{"formula": "amorphous InGaZnO4", "case": "O atom (bonded to 3 In and 1 Ga at 1.90 to 2.28 Å), defect-free, quenched sample 2", "xc": "HSE06 on r2SCAN geometries", "remark": "such values missed their lab check; a learned potential made the glass", "oxygen-17 quadrupolar coupling C_Q [MHz]": 3.15}
{"formula": "a-InGaZnO (In:Ga:Zn = 1:1:4)", "case": "O atom (bonded to 1 In and 3 Zn at 1.97 to 2.10 Å), defect-free, quenched sample 3", "xc": "DFT (r2SCAN)", "remark": "such values missed their lab check; a learned potential made the glass", "oxygen-17 quadrupolar coupling C_Q [MHz]": -2.97, "η_Q": 0.82}